Computed values

formula & space group & case & method & remark & result \\
\hline
Ge at the Mo(110)/Si-terminated 3C-SiC(111) coincidence interface & - & solute coverage 1 atom per 0.84 nm², 6:5 coincidence cell, 19.5° rotation, SiC strained 2.3% and 0.2% & DFT-r2SCAN & this method missed its lab check; an idealized interface, with no sites tried inside the SiC & free-surface minus interface segregation energy per solute atom (Rice-Wang, negative = embrittling), with the solute on the Mo fracture surface -1.60 eV; W$_{sep}$(segregated) − W$_{sep}$(clean), solute on the Mo free surface -0.30 J m-2 \\
cubic diamond (C) & - & complex of a substitutional Sn atom and a substitutional O atom, charge-state-specific ground-state geometry & DD-r2SCAN & - & acceptor ionization energy (0/-1) 3.53 eV; pressure coefficient of the energy separation from the VBM up to the (0/-1) level 9 meV/GPa; pressure dependence of the (0/-1) level depth below E$_{C}$, d(E$_{C}$ − E$_{T}$)/dP -4 meV/GPa \\
H$_{2}$O adsorbed on Ir(111) precovered with 1.9 hfac per nm² & - & 1.61 nm² cell, hfac: hexafluoroacetylacetonate & RPBE//rev-vdW-DF2 & the same calculation in rev-vdW-DF2 missed its lab check on clean surfaces; the layer rearranges into a higher form than its reference, and a lower one may exist; the clean surface's cell may differ in width & adsorption energy difference from the bare surface (positive if weaker) 0.20 eV \\
anatase (TiO$_{2}$) & - & substitutional Cu on the Ti site, M$_{tot}$ = 4 μ_B at q = +1, M$_{tot}$ = 3 μ_B at q = 0 & HSE06 + one-dimensional multiphonon theory & the same atoms are lower as another defect; the host also self-traps holes; from an extrapolated curve; such values missed their lab check badly, and real capture can be far faster & hole capture cross-section σ$_{p}$ at room temperature via direct multiphonon emission, defect charge q = 0 before capture 4.4e-15 cm²; hole capture cross-section σ$_{p}$ at 150 K via direct multiphonon emission, defect charge q = 0 before capture 6.2e-15 cm²; hole capture cross-section σ$_{p}$ at 450 K via direct multiphonon emission, defect charge q = 0 before capture 3.5e-15 cm²; hole capture coefficient C$_{p}$ at room temperature by direct multiphonon capture, initial charge state 0 4.2e-08 cm³/s; activation energy of the hole capture cross section near 300 K for charge state 0 -0.01 eV \\
MgCp2 adsorbed on amorphous Al2O3 with 7.2 F per nm² & - & intact molecule, surface coverage 0.90 nm^-2 & HSE06-D3//r2SCAN+rVV10 & not checked against measurements; partly dissociated, with a bond stretched by over 18%; one small patch, and a learned potential made the glass; the surface is metastable, as it has a lower form; a bond of the surface opens & ΔE$_{ads}$ (negative means binding) -1.90 eV \\
polar o-ZrO$_{2}$ with 12.5% of the cations replaced by Eu and 3.12% of the O sites left vacant as compensation & - & zero stress, single Zr$_{28}$Eu$_{4}$O$_{62}$ SQS, single domain, axis 1 ∥ long axis, axis 3 ∥ P (fluorite reference) & DFT-HSE06 & not checked against measurements; a more distorted form of the stress-free polar phase is lower & d31 -1.1 pm/V; d32 -2.1 pm/V; d15 -0.9 pm/V; d24 10.4 pm/V \\
bare Pt(111) & - & N atom (bonded to 2 C and Si, and to Pt of the surface) of intact adsorbed SiMe3(NMe2), coverage 0.94 per nm² & r2SCAN ΔSCF on r2SCAN+rVV10 geometries & not checked against measurements & core-level N 1s binding-energy shift (relative to N bonded to 2 C and Si in gaseous SiMe3(NMe2), after adding the adsorbate-free surface's work function) 0.92 eV; initial-state term of the nitrogen 1s core-level shift (CLS) after adding the adsorbate-free surface's work function, taking nitrogen bonded to 2 C and Si in an isolated (CH₃)₃SiN(CH₃)₂ molecule as zero 3.85 eV; N 1s final-state shift relative to N bonded to 2 C and Si in gas-phase DMATMS (vacuum-referenced by adding the adsorbate-free surface's work function) -2.93 eV \\
monoclinic HfO$_{2}$ & - & complex of a H interstitial and substitutional Y on the Hf site, total spin moment of 1 μB in the -1 charge state and 0 μB in the -2 charge state, with a metastable structure in the -2 charge state & DFT-r2SCAN & one charge is never the lowest (negative U); the pair isn't bound at some charges; one charge would lose its carrier to a band; from an extrapolated curve; such values missed their lab check & relaxation energy in charge state -2, from the equilibrium geometry of charge state -1 0.38 eV; HR factor, q = -2, starting at the q = -1 geometry 8.0 \\
clean Mo(110) surface & - & band of the C-C stretch of CH bonded to two C and Mo (mixed with the bend of CH bonded to two C and Mo; bend of CH bonded to two C and two Mo; the 3rd highest in wavenumber of 3 such; one mode per cell) at the reacting site after the step aniline → NHPh* + H* (aniline dissociates at a bond to H), slab model with a cell area of 1.1 nm² & DFT-PBEsol & the product may have lower forms & average length of the bonds undergoing the stretching vibration 1.448 angstrom \\
β-ZrF4(100) with one added ZrF4 unit & - & ligand transfer F* + AlCl(CH3)2 → Cl* + AlF(CH3)2, which hands Cl to the added Zr atom (originally bonded to 6 F; already with 2 Cl in place of as many F), 1.54 nm² cell & rev-vdW-DF2//r2SCAN+rVV10 & r2SCAN+rVV10 missed its lab check on barriers; a higher saddle may lie on the way; a lower path may exist; the barrier may be largely the molecule's release from another site & reaction barrier with respect to the adsorbed reactant 1.04 eV; E$_{TS}$ − E$_{separated}$ reactants -0.38 eV; backward barrier from the adsorbed product state 0.42 eV; overall barrier including desorption (largest rise from any state to a later one) 1.54 eV \\
Au & Fm$\bar{3}$m, cubic & Na diffusion via vacancies, substitutional on the Au site, paired with V_Au & DFT-r2SCAN & not checked against measurements & activation energy for migration in three dimensions 0.45 eV; highest saddle-point energy for solute jumps, relative to the most stable solute–vacancy pair 0.28 eV; binding energy of the solute–vacancy pair (positive values mean binding) 0.00 eV \\
zincblende GaSb & - & complex of a H interstitial and a missing Sb atom, charge 0, Cs symmetry, local vibrational mode: the 2nd highest of 3, a bend or wag of H across its bond to Ga & DFT-r2SCAN & - & H→D isotope shift of the defect's harmonic vibrational frequency -137.3 cm-1; H/D wavenumber ratio in the harmonic approximation on deuteration of the defect 1.398 \\